DFT results

Si(001)-2×1 with adsorbed H on all spectator sites, band of the rock of GeH3 bonded to Si (mixed with the rock of GeH3 bonded to Ge; motion of the slab's own bonds; 2 modes per cell) at the reacting site after the step Ge2H6(g) → GeH3* + GeH3* (at the two atoms of one dimer (bare Si and bare Ge)), simulation cell of 2.4 nm² | r²SCAN+rVV10 (remark: the product may have lower forms) | ν̃_harm of the band's lowest-wavenumber component: 470 cm⁻¹ | highest harmonic frequency in the band: 474 cm⁻¹
α-cristobalite SiO2(101) with 4.9 single silanols per nm², band of the bend of OH bonded to Si (mixed with the Si-O stretch of OH bonded to Si; motion of the slab's own bonds; the higher in wavenumber of 2 such; 4 modes per cell) at the reacting site before the step O-SiMe3* + BCl3 → O-BCl2* + SiMe3Cl (earlier: SiMe3(NMe2) binds at O-H and loses NMe2 as HNMe2), 1.6 nm² cell | r²SCAN+rVV10 (remark: such values missed their lab check in r2SCAN+rVV10) | ν̃_harm of the band's lowest-wavenumber component: 963 cm⁻¹ | highest harmonic frequency in the band: 984 cm⁻¹
bare W(110), band of the bend of CH bonded to two C and Ru (the 5th highest in wavenumber of 6 such; 2 modes per cell) at the reacting site after the step RuCp2 → Ru(C5H5)* + C5H5*, 1.1 nm² cell | r²SCAN+rVV10 (remark: such values missed their lab check in r2SCAN+rVV10; the product may have lower forms) | ν̃_harm of the band's lowest-wavenumber component: 880 cm⁻¹ | highest harmonic frequency in the band: 885 cm⁻¹
β-Si3N4(0001) with 6.0 F and 6.0 NH per nm², band of the N-H stretch of weakly hydrogen-bonded NH bonded to two Si (9 modes per cell), simulation cell of 1.5 nm² | r²SCAN+rVV10 (remark: such values missed their lab check in r2SCAN+rVV10) | ν̃_harm of the band's lowest-wavenumber component: 3531 cm⁻¹ | highest harmonic frequency in the band: 3535 cm⁻¹
Ru(0001) with 0.25 ML of O in hcp hollows, (2×2), band of the antisymmetric Pt-C stretch of CH3 bonded to Pt (mixed with the skeletal bend at CH bonded to two C and Pt; 3 modes per cell) at the reacting site after the step Pt(MeCp)Me3 → C9H15Pt* + H* (Pt(MeCp)Me3 dissociates at a C-H bond of the ring's methyl), simulation cell of 1.0 nm² | r²SCAN+rVV10 (remark: such values missed their lab check in r2SCAN+rVV10; the product may have lower forms) | ν̃_harm of the band's lowest-wavenumber component: 549 cm⁻¹ | highest harmonic frequency in the band: 573 cm⁻¹
hexagonal-phase La2O3(0001), bare, band of the umbrella of CH3 bonded to Si (3 modes per cell) at the reacting site after the step SiMe3(NMe2) → SiMe3* + NMe2*, simulation cell of 1.2 nm² | r²SCAN+rVV10 (remark: such values missed their lab check in r2SCAN+rVV10; the product may have lower forms) | ν̃_harm of the band's lowest-wavenumber component: 1267 cm⁻¹ | highest harmonic frequency in the band: 1279 cm⁻¹ | harmonic vibrational frequency for an electric field normal to the surface: 1277 cm⁻¹ | IR frequency in the harmonic approximation, with the E-field along the surface: 1269 cm⁻¹
bare Mo(110), band of the bend of CH bonded to two C and two Mo (mixed with the bend of CH bonded to two C and Mo; C-C stretch of CH bonded to two C and Mo; the 4th highest in wavenumber of 7 such; 2 modes per cell) at the reacting site before the step C5H5* + H* → CpH (earlier: CpH dissociates at a bond to H), 1.1 nm² cell | r²SCAN+rVV10 (remark: such values missed their lab check in r2SCAN+rVV10) | ν̃_harm of the band's lowest-wavenumber component: 1029 cm⁻¹ | highest harmonic frequency in the band: 1053 cm⁻¹
otherwise H-covered Ge(110), band of the Ge-H stretch of GeH bonded to three Ge (2 modes per cell) beside the reacting site before the step Si2H6(g) → Si2H5* + H* (at two bonded surface atoms (bare Ge and bare Ge)), 1.4 nm² cell | r²SCAN+rVV10 | ν̃_harm of the band's lowest-wavenumber component: 2020 cm⁻¹ | highest harmonic frequency in the band: 2042 cm⁻¹
bare (111)-oriented Ir, band of the bend of CH bonded to two C and Ir (mixed with the C-C stretch of CH bonded to two C and Ir; the 4th highest in wavenumber of 5 such; 4 modes per cell) at the reacting site after the step RuCp2 → Ru(C5H5)* + C5H5*, simulation cell of 1.0 nm² | r²SCAN+rVV10 (remark: such values missed their lab check in r2SCAN+rVV10; the product may have lower forms) | ν̃_harm of the band's lowest-wavenumber component: 921 cm⁻¹ | highest harmonic frequency in the band: 963 cm⁻¹
Si0.5Ge0.5(100) dimer row with OH on Si and H on Ge in every dimer, alternating side to side, band of the Si-O stretch of OH bonded to Si (mixed with the bend of OH bonded to Si; motion of the slab's own bonds; the lower in wavenumber of 2 such; 3 modes per cell) at the reacting site before the step O-H* + HfCl4 → O-HfCl3* + HCl, simulation cell of 1.2 nm² | r²SCAN+rVV10 (remark: one random arrangement of the alloy) | ν̃_harm of the band's lowest-wavenumber component: 792 cm⁻¹ | highest harmonic frequency in the band: 813 cm⁻¹ | harmonic vibrational frequency for an electric field normal to the surface: 813 cm⁻¹ | IR frequency in the harmonic approximation, with the E-field along the surface: 803 cm⁻¹
hydroxylated α-Al2O3(0001), with 15.3 bridging OH per nm², band of the O-H stretch of weakly hydrogen-bonded OH bonded to two Al and Hf (2 modes per cell) at the reacting site before the step O-H* + (O)2HfCl2* → (O)3HfCl* + HCl (earlier: HfCl4 binds at O-H and loses Cl as HCl, then the grafted group loses Cl as HCl to another O-H), 1.4 nm² cell | r²SCAN+rVV10 (remark: such values missed their lab check in r2SCAN+rVV10) | ν̃_harm of the band's lowest-wavenumber component: 3657 cm⁻¹ | highest harmonic frequency in the band: 3677 cm⁻¹ | harmonic vibrational frequency for an electric field normal to the surface: 3657 cm⁻¹ | IR frequency in the harmonic approximation, with the E-field along the surface: 3677 cm⁻¹
bare (111)-oriented Ni, band of the Ni-O stretch of O bonded to Mo and Ni (2 modes per cell) at the reacting site after the step MoO2Cl2 → MoO2Cl* + Cl*, simulation cell of 0.8 nm² | r²SCAN+rVV10 (remark: such values missed their lab check in r2SCAN+rVV10; the product may have lower forms) | ν̃_harm of the band's lowest-wavenumber component: 325 cm⁻¹ | highest harmonic frequency in the band: 358 cm⁻¹